r²SCAN, with independent particles run on Sr2Fe3Al9 (Cmcm), gap: HSE06, wavelength: 365, period: 100, width: 30, height: 150 finished: refractive index n of the film at 365 nm = 2.54, extinction coefficient κ of the film at a wavelength of 365 nm = 3.11
r2SCAN run on iridium monoboride (P-6m2) finished: width of the hyperbolic energy window = 0.00 eV, C* (CIE L*C*h) = 4, lightness in CIE L*a*b* colour space = 77, CIELAB a* = 2, CIE b* = 4, plasma energy (minimum over polarisation directions) = 4.01 eV
HSE06 run on MoTeO6 (R-3) finished: computed lowest direct bandgap = 3.39 eV, computed band gap including spin-orbit coupling = 2.87 eV
r2SCAN run on LiPd2Be15 (P-6m2), (10-11) facet finished: γ_surf = 2.11 J m-2
r²SCAN+U run on Ca2FeOsO6 (R32) finished: net magnetization = 0.00 μB per atom
r²SCAN+D4 run on 2H-molybdenum diselenide (P63/mmc), (0001) facet finished: γ_surf = 0.17 J m-2
r2SCAN run on Sr2NiH6 (Cmce) finished: modulus of rigidity (G) = 35 GPa, elastic modulus = 83 GPa
r2SCAN run on Lu4Sc4OsIr7 (P-43m) finished: r2SCAN resistivity of a square wire of width 8 nm at 300 K = 27.4 μΩ cm